First-principles data

When orthorhombic HgZn3Te4 (Pmn21, orthorhombic) (gap: HSE06, wavelength: 589, thickness: 500) is calculated with an independent-particle absorption spectrum (r2SCAN, shifted to HSE06's gap), the calculated offset of the absorption edge above Eg is 0.08 eV, the refractive index at 589 nm is 3.21 and the Δn at 589 nm is 0.087.

When a Hg atom occupying a Zn lattice site in monoclinic Zn3SeS2 (Cc, monoclinic) is calculated with the study of a defect (r2SCAN, against HSE06's band edges), the defect formation energy at mid-gap under the most favorable growth conditions is 0.41 eV.

When monoclinic Na2PO3 (C2/m, monoclinic) is calculated with HSE06, the calculated electronic band gap is 6.14 eV.

We ran r2SCAN on triclinic Cd15MnSi16N32 (P1, triclinic) and found that its ρ_calc is 5.81 g/cm³, its energy above the lowest-energy combination of other phases is 21 meV atom⁻¹ and its cohesive energy is 4.61 eV atom⁻¹.

When rhombohedral GaSiTe (R-3m, rhombohedral) is calculated with r2SCAN, the ρ_calc is 4.53 g/cm³, the energy above the lowest-energy combination of other phases is 29 meV atom⁻¹ and the cohesive energy is 3.52 eV atom⁻¹.

We ran the study of adsorption in HSE06+D4 (starting from r2SCAN's structures) on a (130) slab of orthorhombic Ti4BeN2 (Cmcm, orthorhombic) and found that its energy of adsorption of chlorine from D4-corrected HSE06 is -2.96 eV.

When the (121) surface of Li3AuS2 (Ibam) is calculated with r2SCAN+rVV10, the surface energy γ is 0.57 J m-2.

When cubic Rb2NaCeF6 (Fm-3m, cubic) is calculated with HSEsol (remark: the magnetic order is undecided), the max. atomic moment is 0.92 μ_B, the μ0M is 0.06 T and the energy by which FM order is favored over the best competing order is 0.0 meV per magnetic atom.

We ran r2SCAN on a (131) slab of orthorhombic Sr3Rh2Sn7 (Cmmm, orthorhombic) and found that its surface energy γ is 0.71 J m-2.

When an isolated Zr impurity in α-Nb2C (Pnma, orthorhombic) is calculated with r2SCAN, the ΔH_sol(Zr) is -0.19 eV, the heat of solution of zirconium at its solubility limit is 0.42 eV and the relaxation volume of the Zr solute is 3.8 Å3.

When triclinic Cu8Ga7RhO16 (P1, triclinic) is calculated with r2SCAN, the shear elastic modulus is 33 GPa and the Young's modulus of elasticity is 87 GPa.

We ran r2SCAN on trigonal Ag18FeN6Se5O18 (P3, trigonal) and found that its V/N is 14.7 Å³ per atom.

When a neutral vacant Zr site in tetragonal PbZrO4 (I41/a, tetragonal) (Zr-rich) is calculated with r2SCAN, the E_form is 14.67 eV.

We ran r2SCAN on monoclinic KAgBiCl5 (C2/c, monoclinic) and found that its electronic part of the relative permittivity at the r²SCAN level is 3.38.

We ran HSE06 on monoclinic Cs4ZrTe4 (C2/c, monoclinic) and found that its calculated electronic band gap is 3.05 eV.

When Ca2RhIrO6 (C2/m) is calculated with r2SCAN, the ΔHf is -1.93 eV atom⁻¹.

When triclinic Pb24Ti7GeO40 (P1, triclinic) is calculated with r2SCANh, the V/N is 17.9 Å³ per atom.

When a (101) slab of tetragonal LuSnO (P4/nmm, tetragonal) is calculated with r2SCAN, the surface energy γ is 0.92 J m-2.

When cubic Mg4Al6O12S (I-43m, cubic) is calculated with HSE06, the calculated min. direct gap is 5.53 eV.

When Cs3BP2 (C2/c) is calculated with r2SCAN, the shear elastic modulus is 7 GPa and the Young's modulus of elasticity is 18 GPa.

We ran r2SCAN+U on monoclinic CaV3O8 (P21/m, monoclinic) and found that its B0 is 61 GPa.

We ran r2SCAN on a (105) slab of tetragonal In4GeS3 (I4/mmm, tetragonal) and found that its surface energy γ is 0.41 J m-2.

When orthorhombic Nb36MnSi23 (Pmm2, orthorhombic) (no spin) is calculated with r2SCAN, the V/N is 15.9 Å³ per atom.

When rhombohedral SiAs2Te4 (R-3m, rhombohedral) is calculated with rev-vdW-DF2, the V/N is 26.9 Å³ per atom.